Calculated properties

[r2SCAN] NaPu(CO3)2 (Pmc21): NN C–O separation = 1.28 Å, NN Na–O separation = 2.30 Å, NN Pu–O separation = 2.44 Å
[r2SCAN+rVV10] EuBrCl (Pnma): NN Eu–Cl separation = 2.92 Å, NN Eu–Br separation = 3.23 Å
[r2SCAN] Sc2InGa2 (P4/mbm): nearest-neighbour Ga–Ga distance = 2.47 Å, NN In–Ga separation = 2.74 Å, NN Sc–Ga separation = 2.86 Å
[r2SCAN+rVV10] copper indium ditelluride (R3m): NN Cu–Te separation = 2.57 Å, NN In–Te separation = 2.73 Å
[r2SCAN+rVV10] Na3ErSb2Te6 (C2/m): NN Er–Te separation = 3.06 Å, NN Sb–Te separation = 3.07 Å, NN Na–Te separation = 3.19 Å
[r2SCAN] HoMgSn (I4/mmm): NN Mg–Sn separation = 3.07 Å, NN Ho–Sn separation = 3.11 Å
[r2SCAN] silver disilicate (C2/m): NN Si–O separation = 1.62 Å, NN Ag–O separation = 2.05 Å
[r2SCAN+rVV10] BaSb2S4 (P21/c): NN Sb–S separation = 2.41 Å, NN Ba–S separation = 3.12 Å
[r2SCAN] Mg3In6Sn2 (P1): NN Mg–In separation = 3.02 Å, NN Mg–Sn separation = 3.04 Å, nearest-neighbour In–In distance = 3.05 Å, NN In–Sn separation = 3.06 Å
[r2SCAN] NaPdO(AsO4) (C2/c): NN As–O separation = 1.70 Å, NN Pd–O separation = 1.95 Å, NN Na–O separation = 2.21 Å
[r2SCAN] PdCuZn2 (Fm-3m): NN Cu–Zn separation = 2.59 Å, NN Pd–Zn separation = 2.59 Å
[r2SCAN] Cs2MoIO4F5 (Cmc21): NN Mo–O separation = 1.71 Å, NN I–O separation = 1.77 Å, NN Mo–F separation = 1.90 Å, NN I–F separation = 1.99 Å, NN Cs–F separation = 3.00 Å
[r2SCAN+rVV10] Hg2USe2 (C2/m): nearest-neighbour Hg–Hg distance = 2.88 Å, NN U–Se separation = 2.89 Å
[r2SCAN] TiRh5 (Cmmm): nearest-neighbour Rh–Rh distance = 2.68 Å, NN Ti–Rh separation = 2.68 Å
[r2SCAN+U+rVV10] KCoMoCl6 (C2): NN Co–Cl separation = 2.45 Å, NN Mo–Cl separation = 2.47 Å, NN K–Cl separation = 3.07 Å
[r2SCAN] Y2Cu4AgGa3 (P-4m2): NN Cu–Ga separation = 2.36 Å, NN Cu–Ag separation = 2.54 Å, NN Y–Ga separation = 3.11 Å
[r2SCAN] La5In4Al (P4/mmm): NN La–Al separation = 3.33 Å, NN La–In separation = 3.42 Å
[r2SCAN] Zr2S (P-3m1): NN Zr–S separation = 2.59 Å
[r2SCAN] VRh5 (Cmmm): NN V–Rh separation = 2.62 Å, nearest-neighbour Rh–Rh distance = 2.63 Å
[r2SCAN] Nb2Au (Fmmm): nearest-neighbour Au–Au distance = 2.80 Å, nearest-neighbour Nb–Nb distance = 2.80 Å
[r2SCAN] BYF (P4/mmm): NN Y–F separation = 2.29 Å, NN Ba–F separation = 2.66 Å
[r2SCAN] VRuRh4 (Cmmm): NN V–Rh separation = 2.63 Å, NN Ru–Rh separation = 2.64 Å
[r2SCAN] HfZrPd2Cu2Ga2 (P-4m2): NN Cu–Ga separation = 2.71 Å, NN Hf–Cu separation = 2.71 Å, NN Hf–Pd separation = 2.71 Å, NN Pd–Ga separation = 2.71 Å, NN Zr–Pd separation = 2.74 Å
[r2SCAN+rVV10] aluminium trichloride (R-3): NN Al–Cl separation = 2.32 Å